Formula & Symmetry & Case & Theory & Remark & Result \\
\hline
α-alumina & - & complex of a copper interstitial and a carbon dopant on an oxygen site, charge 0, spin 1/2, about C1 symmetry, nucleus: O with 4 Al at 1.92 to 2.07 Å and 1 Cu at 2.05 Å, 2.05 Å from the atom with the most spin & r²SCAN on HSE06 geometries & - & ¹⁷O NQCC 1.73 MHz; integrated spin magnetization in the atom's Voronoi volume 0.044 electrons \\
cubic yttrium oxide & Ia-3, #206 & copper dopant on an yttrium site, charge +2, spin 1, on the Y site with 6 O at a mean 2.28 Å, about C1 symmetry, nucleus: O with 4 Y at 2.24 to 2.33 Å, 2.8 Å from the atom with the most spin & r²SCAN on HSE06 geometries & a lower, rearranged state exists & ¹⁷O NQCC -1.32 MHz; integrated spin magnetization in the atom's Voronoi volume 0.062 electrons \\
tetragonal rutile tin dioxide & - & chromium dopant on a tin site, charge +1, spin 1/2, about D2h symmetry, nucleus: O with 1 Cr at 1.90 Å and 2 Sn at 2.12 to 2.14 Å, 1.9 Å from the atom with the most spin, mean of 4 alike & r²SCAN on HSE06 geometries & the ground state is unsure & ¹⁷O NQCC 3.53 MHz; integrated spin magnetization in the atom's Voronoi volume -0.044 electrons \\
monoclinic zirconia & - & complex of a tantalum dopant on a zirconium site and an aluminum dopant on a zirconium site, charge -1, spin 1/2, about C1 symmetry, nucleus: O with 3 Zr at 2.14 to 2.26 Å and 1 Ta at 2.21 Å, 2.21 Å from the atom with the most spin & r²SCAN on HSE06 geometries & - & ¹⁷O NQCC -1.48 MHz; integrated spin magnetization in the atom's Voronoi volume 0.033 electrons \\
B1 magnesium oxide & - & complex of a fluorine dopant on an oxygen site and a boron dopant on a magnesium site, charge +1, spin 1/2, about Cs symmetry, nucleus: O with 6 Mg at 2.04 to 2.13 Å, 4.19 Å from the atom with the most spin, mean of 2 alike & r²SCAN on HSE06 geometries & - & ¹⁷O NQCC -0.22 MHz; integrated spin magnetization in the atom's Voronoi volume 0.003 electrons \\
HfO$_{2}$ (hafnium oxide) & Pca2$_{1}$, #29 & complex of a zirconium dopant on a hafnium site and a lanthanum dopant on a hafnium site, charge 0, spin 1/2, about C1 symmetry, nucleus: O with 1 O at 2.08 Å and 4 Hf at 2.19 to 2.32 Å, 2.08 Å from the atom with the most spin & r²SCAN on HSE06 geometries & a lower, rearranged state exists; the electron may be partly the host's own & ¹⁷O NQCC -5.77 MHz; integrated spin magnetization in the atom's Voronoi volume 0.372 electrons \\
monoclinic gallium oxide & - & complex of a chlorine dopant on an oxygen site and a calcium dopant on a gallium site, charge +2, spin 1, on the Ga site with 4 O at a mean 1.84 Å and the O site with 3 Ga at a mean 1.91 Å, about C1 symmetry, nucleus: O with 2 Ga at 1.89 to 2.00 Å and 1 Ca at 2.18 Å, with the most spin & r²SCAN on HSE06 geometries & - & ¹⁷O NQCC -10.9 MHz; integrated spin magnetization in the atom's Voronoi volume 0.716 electrons \\
HfZrO4 & Pc & Ta on Hf's site, polar orthorhombic phase, Hf and Zr in alternate (001) planes, charge 0, spin 1/2, about C1 symmetry, nucleus: O with 1 Ta at 2.04 Å, 1 Zr at 2.14 Å and 1 Hf at 2.15 Å, 2.04 Å from the atom with the most spin & r²SCAN on HSE06 geometries & - & ¹⁷O NQCC 2.46 MHz; integrated spin magnetization in the atom's Voronoi volume 0.039 electrons \\
wurtzite zinc oxide & - & complex of a sulfur dopant on an oxygen site and a copper dopant on a zinc site, charge 0, spin 1/2, about Cs symmetry, nucleus: O with 4 Zn at 1.97 to 1.98 Å, 5.4 Å from the atom with the most spin & HSE & the sign means little, as η is near 1 & ¹⁷O NQCC -0.46 MHz; asymmetry parameter η 0.97 \\
rutile titanium dioxide & P4$_{2}$/mnm, #136 & osmium dopant on a titanium site, charge +1, spin 3/2, about D2h symmetry, nucleus: O with 3 Ti at 1.89 to 2.01 Å, 4.61 Å from the atom with the most spin, mean of 4 alike & PBEsol on HSE06 geometries & the sign means little, as η is near 1 & ¹⁷O NQCC 1.04 MHz \\
α-quartz silica & P3$_{2}$21, #154 & iridium interstitial, charge 0, spin 1/2, about C1 symmetry, nucleus: O with 2 Si at 1.61 to 1.62 Å, 3.37 Å from the atom with the most spin & r²SCAN on HSE06 geometries & - & ¹⁷O NQCC -5.25 MHz; integrated spin magnetization in the atom's Voronoi volume 0.011 electrons \\
c-indium oxide & - & complex of a titanium dopant on an indium site and a nitrogen dopant on an oxygen site, charge +3, spin 1/2, on the In site with 6 O at a mean 2.19 Å, about C1 symmetry, nucleus: O with 4 In at 2.09 to 2.30 Å, 3.24 Å from the atom with the most spin & r²SCAN on HSE06 geometries & - & ¹⁷O NQCC -1.76 MHz; integrated spin magnetization in the atom's Voronoi volume 0.013 electrons \\
hafnon (hafnium silicate) & - & complex of a titanium dopant on a hafnium site and a fluorine dopant on an oxygen site, charge 0, spin 1/2, about Cs symmetry, nucleus: O with 1 Si at 1.63 Å, 1 Ti at 2.11 Å and 1 Hf at 2.25 Å, 2.11 Å from the atom with the most spin, mean of 2 alike & PBEsol on HSE06 geometries & the sign means little, as η is near 1 & ¹⁷O NQCC -2.91 MHz \\
zircon (ZrSiO$_{4}$) & - & complex of a fluorine dopant on an oxygen site and a fluorine dopant on an oxygen site, charge +1, spin 1/2, about C2 symmetry, nucleus: O with 1 Si at 1.61 Å and 2 Zr at 2.14 to 2.20 Å, 2.14 Å from the atom with the most spin, mean of 2 alike & r²SCAN on HSE06 geometries & this charge is never the stable one; the sign means little, as η is near 1 & ¹⁷O NQCC -2.67 MHz \\